First-principles data

Compound; Symmetry; System; Theory; Remark; Result
aqueous-phase reaction of HF with Si(SiH3)(OH)2-SiH3 (Si cluster model) that breaks the Si-Si bond; -; microsolvated by 6 extra waters, 1 mol/L etchant, associative route; PBE0-D3(BJ)/SMD//B3LYP-D4; this method missed its lab check; "relative Gibbs energy of the pre-reactive complex (25 °C, separated reactants as zero) 11.2 kJ mol⁻¹; ΔG_TS1 relative to the sum of the isolated reactants (Si–F bond making, T = 25 °C) 58.0 kJ mol⁻¹; Gibbs free energy of the first intermediate (adduct) relative to the separated reactants at 25 °C 45.5 kJ mol⁻¹; relative free energy of the bond-cleaved second intermediate bearing a new group on its center (25 °C, sum of isolated reactants set to zero) 47.6 kJ mol⁻¹; product-complex free energy at 25 °C, referenced to the free reactants -91.0 kJ mol⁻¹"
amorphous In-Ga oxide (In:Ga = 3:1); -; In atom (bonded to 6 O at 2.13 to 2.33 Å) (the lower in coupling of 2 such), defect-free, quenched sample 6; HSE06 on r2SCAN geometries; "such values missed their lab check, which had only other elements; a learned potential made the glass"; QCC C_Q for In-115 -181 MHz
Zn2SnO4 (P4122), with 6.25% of Zn replaced by Sb (1.5 × 10^21 cm^-3); -; charge-neutral periodic doping, site bonded to 4 oxygen atoms, cell fixed to the undoped r2SCAN lattice, dopant site symmetry 2, no spin-orbit interaction; HSE06 on r2SCAN geometries; this method missed its lab check; "optical effective mass for E ∥ c (pure host, rigid bands, equal electron count) 0.449 mₑ; optical effective mass normal to c of the undoped host at the same electron density in the rigid-band approximation 0.457 mₑ"
wurtzite CdSe; P63mc; Pb on Cd's site; DD-RSH-CAM; -; "zero-phonon line for electron capture in charge state +1 1.11 eV; relaxation energy E_rel (electron capture, initial charge +1) 0.41 eV; average phonon energy for electron capture in charge state +1 22 meV; lower bound on the HR factor for electron capture at charge +1 19.0; classical barrier for electron capture by multiphonon emission at a center of charge +1 0.30 eV; vertical emission energy for radiative electron capture by the +1 state 0.70 eV"
zinc-blende GaSb; -; Be replacing Ga (BeGa), charge -1, atom: Sb with 1 Be at 2.48 Å and 3 Ga at 2.65 Å, 2.5 Å from the defect; r2SCAN meta-GGA; -; "ground-state partial charge on antimony from Bader analysis -0.60 e; Δq_Bader(Sb) relative to the pristine bulk -0.29 e"
TiN(001)/amorphous Al2O3/TiN(001) with an excess of 5.2 O atoms nm⁻²; -; "Al atom (bonded to 3 O at 1.75 to 1.86 Å and 1 N at 1.83 Å; bonded to the added N; 2.9 Å into the amorphous Al2O3 from the electrode's outer plane) at N on O's site (1.9 Å into the amorphous Al2O3 from the electrode's outer plane) in a stack"; LAK ΔSCF on r2SCAN geometries; "atoms' shifts narrowly missed their lab check; one small model of the interface; the stack has a lower, rebuilt form; the frozen core made Al's shifts 12% off in test molecules"; ΔEB(Al 2p) relative to the same atom in the defect-free system -0.68 eV
Ge(100)-(2×1), with one H on each dimer atom; -; Cl atom (bonded to Ge of the surface) of the adsorbed product of the step Ge-H* + BCl3 → Ge-Cl* + BHCl2, coverage 0.78 per nm²; r2SCAN+rVV10; the product may have lower forms; "bond length between adsorbate Cl and surface Ge 2.19 Å; height above the topmost non-hydrogen atom of the adsorbate-free surface 2.0 Å"
NH2/NH-terminated β-Si3N4(0001) (6.0 and 6.0 nm⁻², respectively); -; reaction N-H* + Ge(OEt)4 → N-Ge(OEt)3* + EtOH (first ligand exchange), lateral cell size 1.50 nm²; r2SCAN+rVV10; this method missed its lab check on barriers; "activation energy from the adsorbed state 0.60 eV; TS energy relative to isolated reactants -0.39 eV; activation barrier for the reverse reaction, starting from the adsorbed products 0.48 eV; maximum rise in energy from any state to a later one on the full reaction and desorption profile 0.60 eV"
rhombohedral LiTaO3; R3c; LiNbO3-type, equibiaxial tensile strain in the (11-20) plane, relaxed along the plane normal; r2SCAN meta-GGA; "not checked against measurements; in r2SCAN an instability sets in before the peak"; "theoretical strength σth under biaxial loading (first maximum of true stress vs. strain) 17.0 GPa; biaxial engineering strain at peak stress 15.2 %; ideal-strength-to-biaxial-modulus ratio 0.054"
amorphous mixed oxide of indium, gallium and zinc in the atomic proportions 5:1:6; -; O atom (bonded to 2 Ga and 1 Zn at 1.81 to 1.95 Å), defect-free, melt-quenched sample 7; HSE06 on r2SCAN geometries; "such values missed their lab check; a learned potential made the glass"; oxygen-17 quadrupolar coupling C_Q 5.67 MHz
baddeleyite (ZrO2); -; Ag replacing Zr (AgZr), charge -2, spin 1/2, about C1 symmetry, nucleus: Zr with 7 O at 1.99 to 2.28 Å, 3.71 Å from the atom with the most spin; r2SCAN on HSE06 geometries; "hardly checked against measurements for such a metal; the isotropic part lacks core polarization; in a test radical the isotropic part was over 25% off the all-electron value"; ⁹¹Zr dipolar hyperfine term T (A∥ = a_iso + 2T) -1.39 MHz
polar Pca2₁ phase of Hf0.75Zr0.25O2 with 6.25 cat.% Ge; -; 0 GPa, one Hf23Zr7Ge2O64 quasirandom supercell, spatially uniform +P to −P switching, tetragonal pathway; r2SCAN meta-GGA; not checked against measurements; "barrier height for polarization switching 34.8 meV per formula unit; energy of the polarization-reversed state with respect to the starting state, for a fixed dopant arrangement 8.5 meV per formula unit; half of the polarisation reversal 2P_s along the c-axis 42.1 μC/cm2"
cubic InP; F-43m; P-on-In antisite neighboring C replacing P (PIn–CP), charge +1, C3v symmetry, local vibrational mode: the 5th highest of 8 found about its light atoms, mostly of atoms other than the defect's P and C, in a phonon gap; r2SCAN meta-GGA; "its lab check passed, but had no case like this; further local modes may be missing"; ω_harm 267 1/cm
orthorhombic Ni2Si; Pnma; freestanding nanowire (growth direction [010], diameter 1.05 nm), 30 atoms per unit cell, composition Ni20Si10; r2SCAN meta-GGA; "this method missed its lab check on elements' work functions; magnetic here, unlike the bulk, perhaps spuriously"; electron work function 4.65 eV
the reactant complex of the gas-phase ligand exchange HfHF3 + BH3 → HfH2F2 + BH2F; -; singlet; r2SCAN-D4//ωB97X-D3(BJ); not checked against measurements; relative enthalpy ΔH at 298 K (isolated reactants taken as zero) -215.0 kJ mol⁻¹
hydroxylated α-Al2O3(1-102) with surface densities of 4.1 nm⁻² terminal OH and 4.1 nm⁻² bridging OH; -; etch step HBr(g) → Br (on 1 Al) + H (on 1 O) (HBr splitting its H-Br bond, starting over Al and O), 1.22 nm² slab model; r2SCAN+rVV10; -; "vacuum-aligned HOMO level of the starting slab -6.53 eV; energy of the lowest unoccupied state of the initial slab, referenced to vacuum -1.34 eV; μ⊥(products adsorbed) − μ⊥(initial surface) per cell, positive toward the vacuum -0.34 e Å"